Simulation summary

Nb12PtGa3 (Pmmm) | r²SCAN | Bader volume averaged over Nb sites 16.6 Å^3 | Bader volume averaged over Pt sites 22.8 Å^3 | Bader volume averaged over Ga sites 17.8 Å^3
Na2PtC2 (P-3m1) | r²SCAN | Bader volume averaged over Na sites 9.8 Å^3 | Bader volume averaged over Pt sites 34.9 Å^3 | Bader volume averaged over C sites 17.9 Å^3
Ba2V3F10 (C2/m) | r2SCAN+U | Bader volume averaged over Ba sites 23.2 Å^3 | Bader volume averaged over V sites 10.1 Å^3 | Bader volume averaged over F sites 13.5 Å^3
NbVS4 (Cmm2) | r2SCAN+rVV10 | Bader volume averaged over Nb sites 12.1 Å^3 | Bader volume averaged over V sites 9.3 Å^3 | Bader volume averaged over S sites 23.2 Å^3
C6H6AgNO3S (P21/c) | r2SCAN+rVV10 | Bader volume averaged over Ag sites 22.9 Å^3 | Bader volume averaged over C sites 10.6 Å^3 | Bader volume averaged over O sites 15.8 Å^3 | Bader volume averaged over N sites 13.5 Å^3 | Bader volume averaged over H sites 5.0 Å^3 | Bader volume averaged over S sites 5.2 Å^3
Fe2Co4Ge2C (I4/mmm) | r²SCAN | Bader volume averaged over Fe sites 10.0 Å^3 | Bader volume averaged over Co sites 10.6 Å^3 | Bader volume averaged over Ge sites 14.3 Å^3 | Bader volume averaged over C sites 8.2 Å^3
RhPt4Cu4 (I4/mmm) | r²SCAN | Bader volume averaged over Rh sites 14.0 Å^3 | Bader volume averaged over Pt sites 16.4 Å^3 | Bader volume averaged over Cu sites 10.8 Å^3
CmSb5O12 (R-3m) | r²SCAN | Bader basin volume averaged over Cm sites 16.3 Å^3 | Bader volume averaged over Sb sites 14.0 Å^3 | Bader volume averaged over O sites 13.6 Å^3
PrRuGe (P4/nmm) | r²SCAN | Bader volume averaged over Pr sites 23.9 Å^3 | Bader volume averaged over Ru sites 18.4 Å^3 | Bader volume averaged over Ge sites 22.3 Å^3
Bi2FeO6 (P42/mnm) | r2SCAN+U | Bader volume averaged over Bi sites 13.9 Å^3 | Bader volume averaged over Fe sites 8.0 Å^3 | Bader volume averaged over O sites 13.7 Å^3
K2MoCl2F4 (C2/m) | r2SCAN+U | Bader volume averaged over K sites 20.7 Å^3 | Bader volume averaged over Mo sites 11.0 Å^3 | Bader volume averaged over Cl sites 34.8 Å^3 | Bader volume averaged over F sites 16.6 Å^3
Rh6PtZn (C2/m) | r²SCAN | Bader volume averaged over Rh sites 14.2 Å^3 | Bader volume averaged over Pt sites 15.7 Å^3 | Bader volume averaged over Zn sites 10.3 Å^3